First-principles data

When Sn2Pb2SeS2Te (Pmmm, orthorhombic) is calculated with mBEEF, the cell volume per atom is 28.3 A^3/atom.